Simulation summary

Crystal	Symmetry	Theory	Mean atomic volume [Å^3/atom]
Rb2LiAlF6	#164	HSE06	15.2
Hf4Zn2In5	#10	PET-OMat-S (machine-learned potential)	20.8
V2NAs	P63/mmc	PBEsol	11.4
Ag2HgGeS2Se2	#42	HSE06	25.0